Simulation summary

Ga4AsP3 (P-43m) was studied in r²SCAN + SOC, where its intrinsic conductivity per unit relaxation time (σ/τ) at T = 900 K equals 0.00049 ×10¹⁸ per Ω m s.